First-principles data

When Ge3SiTe5 [I4/mcm] is calculated with r2SCAN+rVV10, the density is 6.24 g/cm³, the energy above competing phases is 229 meV/atom, the cohesive energy is 3.12 eV/atom and the states at Fermi level is 0.20 per eV per atom.
When Sc2Mn3Ru [P63/mmc] is calculated with DFT-PBEsol, the density is 7.01 g/cm³, the energy above competing phases is 13 meV/atom and the states at Fermi level is 1.05 per eV per atom.
We ran DFT-r2SCAN on La3Ag3Al2 [Cmcm] and found that its density is 6.45 g/cm³, its energy above competing phases is 33 meV/atom, its cohesive energy is 3.81 eV/atom and its states at Fermi level is 0.74 per eV per atom.
We ran DFT-r2SCAN on V3Ni2N [P4132] and found that its density is 7.34 g/cm³, its energy above competing phases is 53 meV/atom, its cohesive energy is 5.30 eV/atom and its states at Fermi level is 0.94 per eV per atom.